Computed values

CdCl2 (R-3m, No. 166), two-dimensional (2D) nanosheet, thickness of 4 layers by r²SCAN+D3(BJ) => conduction band minimum below the vacuum level 4.13 eV
1T-HfS2 (P-3m1), sheet, 3 layers by GGA-PBE => conduction band minimum below the vacuum level 5.19 eV